Calculated properties

| crystal | space group | case | theory | distance between the oxygen and phosphorus atoms in the most energetically favorable arrangement found [Å] |
|---|---|---|---|---|
| Al | Fm-3m, cubic | complex of an interstitial O atom and a substitutional P_Al defect, 108 atoms in the defect-free supercell | r2SCAN meta-GGA | 3.18 |
| Cu | Fm-3m, cubic | complex of an interstitial O atom and a substitutional P_Cu defect, 108 atoms in the defect-free supercell | r2SCAN meta-GGA | 1.64 |